Calculated properties

When the reaction TiCl₂(NH₂)₂(g) + e⁻ → TiCl(NH₂)₂⁻(g) + Cl(g) is calculated with CCSD(T)//ωB97X-D3(BJ) (remark: not checked against measurements; some of this molecule's thresholds have a large triples correction; a ground state's spin is unsure), the thermochemical threshold at 0 K is 3.88 eV. When the gas-phase dissociative electron attachment e⁻ + ZnEt(OtBu) → ZnEt⁻ + OtBu is calculated with B2GP-PLYP-D3(BJ)//ωB97X-D3(BJ) (remark: not checked against measurements), the thermochemical threshold at 0 K is 3.13 eV. When the gas-phase electron-impact dissociative ionization e + CCl₂BrI → CClBrI⁺ + Cl + 2e is calculated with PBE0-D3(BJ)//ωB97X-D3(BJ), the thermochemical threshold at 0 K is 10.52 eV. When the gas-phase dissociative ionization e⁻ + SnH3(SiMe3) → SnH3 + SiMe3⁺ + 2 e⁻ is calculated with r²SCAN-D4//ωB97X-D3(BJ) (remark: not checked against measurements), the thermochemical threshold at 0 K is 9.03 eV.